{"formula": "ion-pair production in the gas phase (e + GaCl2(PH3) → GaCl(PH3)⁺ + Cl⁻ + e)", "xc": "ωB97M-V//ωB97X-D3(BJ)", "remark": "not checked against measurements", "minimum energy thermochemically required for the reaction at 0 K [eV]": 7.04}
{"formula": "Si(100)-(2×1) with two Br atoms per dimer, one at each end", "xc": "r2SCAN on r2SCAN+rVV10 geometries", "local electronic dielectric constant εel (middle of a thin slab, out of plane)": 11.3}
{"formula": "SiO2/4H-SiC(11-20)", "case": "O atom (bonded to 1 C at 1.47 Å and 1 Si at 1.65 Å with an angle of 117°; 0.6 Å into the amorphous SiO2 from the interface) in a stack", "xc": "HSE06 hybrid DFT", "remark": "one small model of the interface", "ground-state intrinsic atomic orbital (IAO) charge on the oxygen atom [e]": -0.65}
{"formula": "CH2NH2* dissociation to CH2NH* + H* at the (10-11) surface of ruthenium", "xc": "harmonic transition-state theory on r2SCAN+rVV10//rev-vdW-DF2", "remark": "the same calculation in rev-vdW-DF2 missed its lab check on barriers", "log10 of the forward rate constant in s⁻¹ at 200 °C": 6.0, "log10 of the forward rate constant in s⁻¹ at 300 °C": 7.2, "log10 of the forward rate constant in s⁻¹ at 400 °C": 8.0, "log10 kb (s⁻¹ per site, unit coverages) at 300 °C": 0.2}
{"formula": "H at the Σ3 (111)[1-10] symmetric tilt grain boundary in bcc W", "case": "one solute atom per 0.70 nm²", "xc": "r2SCAN meta-GGA", "remark": "only its sign was checked against measurements", "solute-induced change in the work of separation per solute atom in the Rice-Wang model, lowest-energy site on either fracture surface (negative = embrittling) [eV]": -0.51, "Δ(2γ_int), solute at its most stable site on either fracture surface [J m⁻²]": -0.12}
{"formula": "Ta2N", "sg": "P-3m1", "case": "randomly placed Ta vacancies, 12.1 per 100 lattice sites, or 18% of the Ta sites", "xc": "DFT (PBEsol)", "crystal density [g cm⁻³]": 13.4, "ΔV/V0 vs. the defect-free crystal with equal site count (uncertainty ≥ 0.5 percentage points) [%]": -2.9}
{"formula": "an extra Zn atom in amorphous TaC", "case": "relaxed from the largest voids, mean over sites", "xc": "RPBE on r2SCAN geometries", "remark": "the same calculation in r2SCAN missed its lab check; a learned potential made the glass; the glass settled further at some sites; other atoms move most in some hops; single hops understate the barrier to diffusion", "lowest barrier for a single hop [eV]": 1.57, "E_sol at the TS of the minimum-barrier hop (vs. bulk Zn) [eV]": 1.96}
{"formula": "clean m-WO3(001)", "case": "ligand transfer O* + SOCl2 → O-SOCl* + Cl*, which hands Cl to a top W atom (originally bonded to 5 O), 1.08 nm² surface cell", "xc": "r2SCAN+rVV10", "remark": "not checked against measurements", "reaction barrier with respect to the adsorbed reactant [eV]": 0.80, "ETS − E_separated reactants [eV]": -0.09, "highest overall barrier between any state and a later state on the energy profile [eV]": 0.80}
{"formula": "reaction Al(N(CH3)2)I2* → Al(N(CH3)2)I* + I* on Al-terminated θ-CuAl2(001)", "xc": "RPBE//rev-vdW-DF2", "activation energy from the adsorbed reactant [eV]": 0.01, "transition-state energy referenced to the vapor-phase reactant [eV]": -1.14}
{"formula": "TiSi2", "sg": "No. 70", "case": "Mo dopant on a Ti site (Mo_Ti), a < b < c axis setting", "xc": "r2SCAN meta-GGA", "ΔV_rel, 192-site supercell [Å³]": -2.9, "shortest defect–Si distance [Å]": 2.55, "Q_Bader(Mo), defect atom [e]": 0.22}
{"formula": "polar o-phase (Pca21) Hf0.5Zr0.5O2 (100) film with 8 layers of metal ions and vacuum on both sides", "case": "bare faces, alternately stacked Hf and Zr planes, polar direction parallel to c", "xc": "HSE06 on r2SCAN+rVV10 geometries", "remark": "not checked against measurements; the k-mesh can miss a band edge", "IE (positive polar face) [eV]": 8.01, "ionization energy of the negative polar surface [eV]": 8.31, "electron affinity E_vac − EC on the side with positive bound polarization charge [eV]": 3.11, "EA of the negatively polarized surface [eV]": 3.41, "calculated Eg (counting any surface states) [eV]": 4.90}
{"formula": "T-phase (P42/nmc) ZrO2 (100) film with 8 layers of metal ions and vacuum on both sides", "case": "3 O removed from each face of the 37 Å² slab cell with 2 F added for each one, indexed using cell edges of 3.6, 3.6 and 5.2 Å", "xc": "r2SCAN+rVV10", "remark": "not checked against measurements; it may have no barrier to the lower form; only metastable", "CN_eff (cation layer 1 from the higher-E_vac side)": 5.6, "CN_eff (cation layer 2 from the higher-E_vac side)": 6.7, "CN_eff (cation layer 3 from the higher-E_vac side)": 6.5, "CN_eff (cation layer 4 from the higher-E_vac side)": 6.6, "CN_eff (cation layer 5 from the higher-E_vac side)": 6.8, "CN_eff (cation layer 6 from the higher-E_vac side)": 7.1}
{"formula": "reaction Mo((CH3)3CN)2(N(CH3)2)2* → Mo(CH3C(CH2)(CH3)N)((CH3)3CN)(N(CH3)2)2* + H* on Mo(110) precovered with 2.3 (CH3)3CN per nm²", "case": "surface cell area 1.75 nm²", "xc": "harmonic transition-state theory on rev-vdW-DF2", "remark": "this method missed its lab check on clean surfaces' barriers; may be too fast, as any rise to the separated fragments isn't counted", "log10 of the forward rate constant in s⁻¹ at 200 °C": 8.6, "log10 of the forward rate constant in s⁻¹ at 300 °C": 9.3, "log10 of the forward rate constant in s⁻¹ at 400 °C": 9.9, "common logarithm of the reaction probability per surface collision from the gas phase at 300 °C, layer blocking not included": -0.8}
{"formula": "NH2/NH-terminated amorphous Si3N4 (4.3 NH2/nm², 4.3 NH/nm²)", "case": "tricarbonyl(1,3-cyclohexadiene)ruthenium adsorbed on a full inhibitor layer of acetic acid (bound by AcOH + NH2* → C2H3O2* + NH3; 4.3 per nm²), less one molecule per cell,, 1.16 nm² supercell", "xc": "HSE06-D3(BJ)//r2SCAN+rVV10", "remark": "not checked against measurements; one patch of a glass that a learned potential made; the slab has a lower form", "non-dissociative adsorption energy (negative if bound) [eV]": -0.75}
{"formula": "Cl substituting for Al at the coincidence interface of Al3Sc(111) with Ru(0001)", "case": "one solute atom per 0.87 nm², matched at 3:13 surface cells, rotated by 16.1°, Ru strained by 2.7% and 2.7%", "xc": "RPBE", "remark": "not checked against measurements; an idealized interface, with no sites tried inside the Ru; the two sides sheared, so it depends on the coverage", "lowest segregation energy, referenced to a substitutional site in bulk Al3Sc (negative values favour segregation) [eV]": -0.79}
{"formula": "amorphous In-Ga-Zn oxide (In:Ga:Zn = 3:1:2)", "case": "Zn atom (bonded to 5 O; 3.48 Å from the defect) at an O vacancy (charge 0; the missing O was bonded to 2 In and 1 Ga; nearest metals In at 1.7 Å, In at 2.3 Å, Ga at 2.4 Å, Ga at 3.1 Å and Zn at 3.5 Å)", "xc": "LAK on r2SCAN geometries", "remark": "such values missed their lab check; a learned potential made the glass; it may ionize in a larger cell", "⁶⁷Zn quadrupolar coupling constant C_Q [MHz]": 23.2}